r2SCAN+U gives FeO6V2 in No. 15 a calculated band gap once filled with Li of 1.21 eV.

DFT-r2SCAN predicts that CoCrO7V in No. 1 (element: Li) has a calculated band gap once filled with Li of 0.92 eV.

r2SCAN+U gives CrF6Zn in No. 148 (element: Li) a calculated band gap once filled with Li of 3.79 eV.

r2SCAN+U predicts that CoF4 in P21/c (element: Li) has a calculated band gap once filled with Li of 1.82 eV.

r2SCAN+U predicts that As2CrO7 in No. 1 (element: Li) has a calculated band gap once filled with Li of 3.20 eV.

r2SCAN+U predicts that FeMnNbO6 in No. 146 (element: Li) has a calculated band gap once filled with Li of 1.20 eV.

DFT-r2SCAN gives AsClCu2O4 in No. 11 a calculated band gap once filled with Li of 0.00 eV.

DFT-r2SCAN gives spinel LiO4V2 (element: Li) a calculated band gap once filled with Li of 0.35 eV.

r2SCAN+U predicts that Cr2O7V in No. 2 has a calculated band gap once filled with Li of 0.57 eV.

r2SCAN+U predicts that CrFeO7V in No. 12 has a calculated band gap once filled with Li of 1.23 eV.